ZrGaAl (Pmma)
functional: PBEsol
remark: doubtful: it relaxed to a cell whose proportions differ from the given one's by over 8%
lowest q = 0 optical phonon frequency ν_opt (minus sign if imaginary): 63.72 cm⁻¹

tellurium (P3_121), +4.5% [0001]/[1-100] shear strain
functional: optB88-vdW
lowest q = 0 optical phonon frequency ν_opt (minus sign if imaginary): 78.68 cm⁻¹

cobalt(III) bromide (C2/m), at the lattice parameters of IrBr3
functional: rVV10
lowest q = 0 optical phonon frequency ν_opt (minus sign if imaginary): 69.00 cm⁻¹

SrIrZn2 (R3m), -4.5% (0001) biaxial strain, out-of-plane dimension fixed
functional: SG4
lowest q = 0 optical phonon frequency ν_opt (minus sign if imaginary): 41.81 cm⁻¹

FeNi4 (Immm), -1.5% biaxial strain in the (100) plane
functional: PET-OMat-S (machine-learned potential)
lowest q = 0 optical phonon frequency ν_opt (minus sign if imaginary): 124.5 cm⁻¹

InBSb2 (P-4m2), uniaxially strained by -1% along [100]
functional: r2SCAN
lowest q = 0 optical phonon frequency ν_opt (minus sign if imaginary): 25.93 cm⁻¹

A15 Mo3Sn (Pm-3n), +1.6% biaxial strain in the (110) plane, other dimensions held
functional: HSE06
lowest q = 0 optical phonon frequency ν_opt (minus sign if imaginary): 96.60 cm⁻¹

ordered Sn0.4Ge0.6 (R3m)
functional: r2SCAN
remark: metallic, and in good metals electrons carry most of the heat; the lattice part leaves out scattering by electrons, so may be too high
lowest q = 0 optical phonon frequency ν_opt (minus sign if imaginary): 35.50 cm⁻¹
average lattice thermal conductivity at 300 K: 21.52 W/mK
κL perpendicular to c at 300 K: 23.87 W/mK
mean phonon thermal conductivity κph at 300 K, excluding phonon-isotope scattering: 23.29 W/mK